Computed values

GeHf2N8Si2Zr in C2, no. 5 | PBEsol | mean distance from Ge to its 4 nearest neighbours: 1.934 Å | mean distance from Zr to its 4 nearest neighbours: 2.064 Å
GeMg2O6Si in Cc, no. 9 | PBEsol | mean distance from Ge to its 4 nearest neighbours: 1.754 Å